Computed values

[GGA-PBE] TiSiO4 (P21/c): volume per atom = 9.3 A^3/atom